| compound | space group | method | result |
|---|---|---|---|
| tetragonal La$_2$Pd$_4$GeP$_3$ | P4mm, tetragonal | r2SCAN | ρλ along the worst axis 17.7 ×10⁻¹⁶ Ω m² |
| SrCuZnGe2 | I-4m2 | r2SCAN | ρλ along the worst axis 23.9 ×10⁻¹⁶ Ω m² |
| orthorhombic Sr$_3$Zn$_4$Si$_4$ | Immm, orthorhombic | r2SCAN | ρλ along the worst axis 150 ×10⁻¹⁶ Ω m² |
| hexagonal La$_3$Rh$_2$CuIn$_3$ | P$\bar{6}$2m, hexagonal | r2SCAN | ρλ along the worst axis 34.4 ×10⁻¹⁶ Ω m² |
| tetragonal Ti$_2$MoMn | P4/mmm, tetragonal | r2SCAN | ρλ along the worst axis 40.2 ×10⁻¹⁶ Ω m² |
| NiCu3 | I4/mmm | r2SCAN | ρλ along the worst axis 8.83 ×10⁻¹⁶ Ω m² |
| monoclinic La$_3$Ni$_3$Ru | C2/m, monoclinic | r2SCAN | ρλ along the worst axis 35.1 ×10⁻¹⁶ Ω m² |
| hexagonal Nb$_4$InC$_3$ | P6$_3$/mmc, hexagonal | r2SCAN | ρλ along the worst axis 53.1 ×10⁻¹⁶ Ω m² |
| rhombohedral Ta$_2$VC$_2$ | R$\bar{3}$m, rhombohedral | r2SCAN | ρλ along the worst axis 13.3 ×10⁻¹⁶ Ω m² |
| orthorhombic AgZn$_3$Ga | Cmcm, orthorhombic | r2SCAN | ρλ along the worst axis 15.6 ×10⁻¹⁶ Ω m² |
| tetragonal TaRu$_2$Au | P4/mmm, tetragonal | r2SCAN | ρλ along the worst axis 14.4 ×10⁻¹⁶ Ω m² |
| monoclinic SnTe$_5$ | P2/m, monoclinic | r2SCAN+rVV10 | ρλ along the worst axis 27.4 ×10⁻¹⁶ Ω m² |
| monoclinic Ho$_7$Au$_2$Te$_2$ | C2/m, monoclinic | r2SCAN | ρλ along the worst axis 179 ×10⁻¹⁶ Ω m²; spin polarisation of the current -5 % |
| tetragonal Sc$_2$ZrIn$_3$ | P4/mmm, tetragonal | r2SCAN | ρλ along the worst axis 26.2 ×10⁻¹⁶ Ω m² |
| monoclinic LaNi$_3$PdGa | P2/m, monoclinic | r2SCAN | ρλ along the worst axis 29.8 ×10⁻¹⁶ Ω m² |
| BaPdAuAl2 | P4/nmm | r2SCAN | ρλ along the worst axis 34.9 ×10⁻¹⁶ Ω m² |